## IrNi₂Sc (P4/mmm)
DFT (r2SCAN) results
electrons per atom (filled shells, Sc 3d): 2.0
band centre from the Fermi level (filled shells, Sc 3d): -2.66 eV
electrons per atom (filled shells, Ni 3d): 8.8
band centre from the Fermi level (filled shells, Ni 3d): -1.87 eV
electrons per atom (filled shells, Ir 5d): 8.1
band centre from the Fermi level (filled shells, Ir 5d): -2.75 eV

## VNb₂Sb (P4₂/mmc)
DFT (r2SCAN) results
electrons per atom (filled shells, Sb 5p): 3.5
band centre from the Fermi level (filled shells, Sb 5p): -4.28 eV

## LiNpTi2O8 (C2/m)
DFT (r2SCAN) results
electrons per atom (filled shells, O 2p): 4.6
band centre from the valence band top (filled shells, O 2p): -2.45 eV

## Y2Cu3Zn4 (Fmmm)
DFT (r2SCAN) results
electrons per atom (filled shells, Y 4d): 2.7
band centre from the Fermi level (filled shells, Y 4d): -2.35 eV
electrons per atom (filled shells, Cu 3d): 9.8
band centre from the Fermi level (filled shells, Cu 3d): -3.26 eV
electrons per atom (filled shells, Zn 3d): 10
band centre from the Fermi level (filled shells, Zn 3d): -7.64 eV

## ordered Hf₀.₂Zr₀.₈C (I4/mmm)
DFT (r2SCAN) results
electrons per atom (filled shells, Hf 5d): 2.7
electrons per atom (filled shells, Zr 4d): 2.7
electrons per atom (filled shells, C 2p): 3.3
band centre from the Fermi level (filled shells, C 2p): -2.61 eV

## Hf₃PaNa₄S₈ (R-3m)
DFT (r2SCAN) results
electrons per atom (filled shells, Pa 6d): 2.8
electrons per atom (filled shells, Pa 5f): 1.8
band centre from the Fermi level (filled shells, Pa 5f): -1.62 eV
electrons per atom (filled shells, Hf 5d): 2.9
electrons per atom (filled shells, S 3p): 4.7
band centre from the Fermi level (filled shells, S 3p): -4.68 eV

## Y₄CP (C2/c)
r2SCAN+rVV10 results
electrons per atom (filled shells, Y 4d): 1.9
electrons per atom (filled shells, C 2p): 3.4
band centre from the Fermi level (filled shells, C 2p): -2.02 eV
electrons per atom (filled shells, P 3p): 3.9
band centre from the Fermi level (filled shells, P 3p): -3.00 eV

## 4H(b)-tantalum diselenide
r2SCAN+rVV10 results
electrons per atom (filled shells, Ta 5d): 3.9
electrons per atom (filled shells, Se 4p): 4.3
band centre from the Fermi level (filled shells, Se 4p): -3.53 eV